DFT results

Crystal & Symmetry & Functional & Remark & Result \\
\hline
rhombohedral AsF$_3$ & R3m & r²SCAN+rVV10 & - & theoretical direct band gap 6.28 eV \\
triclinic RbSc$_3$In$_3$(NO$_2$)F$_{20}$ & P1 & r2SCAN meta-GGA & - & total magnetic moment per atom 0.0 μB/atom \\
CsCl-type ThSb & - & r2SCAN meta-GGA & the magnetic order is undecided & total magnetic moment per atom 0.4 μB/atom \\
tetragonal Ba$_2$OSe & P4/nmm & r²SCAN+rVV10 & - & V/N 29 A^3/atom \\
tetragonal GeSiS & P4/mmm & r²SCAN+rVV10 & - & enthalpy of formation -0.2 eV per atom \\
orthorhombic CuMnVSe$_4$ & Imma & r²SCAN+rVV10 & - & V/N 20 A^3/atom \\
monoclinic Ni$_5$GeO$_4$(BO$_3$)$_2$ & P2$_1$/c & r²SCAN+U & - & largest atom-resolved magnetic moment 1.69 μ_B; volume magnetization μ$_{0M}$ 0.00 T; energetic preference for ferromagnetism over the lowest-lying alternative ordering -24.5 meV per magnetic atom \\
Na3LiFe4O12 & R3 & r2SCAN meta-GGA & - & enthalpy of formation -1.5 eV per atom \\